First-principles data

Formula	Space group	Case	Theory	Remark	Formation energy from the elements [eV atom⁻¹]
Hf2TaSe6	R-3	isolated sheet, 1 monolayer	r2SCAN+D3(BJ)	-	-1.21
MoAlN2	P3m1	-	r2SCAN	-	-0.75
Cs3ReO4	I-42m	-	r2SCAN	-	-1.79
BaZn2AsSb	P4/nmm	-	OFR2	doubtful: it includes the strain energy of another functional's geometry	-0.59
B5P2AsSb2	P1	-	PBEsol	-	0.01
Sb2ScAlO6	R3m	-	PBEsol	-	-2.32
Li4GeO4	Cmcm	-	mBEEF	-	-2.27
InGa5TeSe5	Cm	isolated sheet, 1 monolayer	rVV10	-	-0.43
BaAg2SiSe2Te2	Fmm2	-	r2SCAN	-	-0.77
Hf2CoGe2	P4/mbm	-	r2SCAN+rVV10	-	-0.58
VPtSe3Te	Pm	-	HSE06+D3(BJ)	doubtful: it includes the strain energy of another functional's geometry	-0.60
MgTi2O4	Cmcm	-	HSE06	-	-2.89
Mg2FeGa3	Cmcm	-	PBEsol	-	-0.20
ordered In0.8Ga0.2As	R3m	-	PBEsol+D3(BJ)	doubtful: it includes the strain energy of another functional's geometry	-0.13
Mg6SSe5	C2/m	-	r2SCAN	-	-1.49
Ba7PbSi4O16	Pm	-	r2SCAN	-	-3.14
MgHgBeS3	P3m1	-	PBEsol+D3	doubtful: it includes the strain energy of another functional's geometry	-0.84
IrNi3Cu2	P-3m1	-	MACE-MPA-0 (machine-learned potential)	-	0.04
CdNb2O6	Amm2	-	WC	doubtful: it includes the strain energy of another functional's geometry	-2.26
MgYZn2In	F222	-	SOGGA	doubtful: it includes the strain energy of another functional's geometry	-0.28
CdGa2Se2Te2	P1	-	MACE-MPA-0+D3(BJ) (machine-learned potential)	-	-0.47
Sc5Ir4Ga	P4/mmm	-	PBEsol	-	-0.92
PtNiS4	P2/m	-	rMS-RPBEl	doubtful: it includes the strain energy of another functional's geometry	-0.15
InGa3Al8As12	Cm	-	r2SCAN-L	doubtful: it includes the strain energy of another functional's geometry	-0.53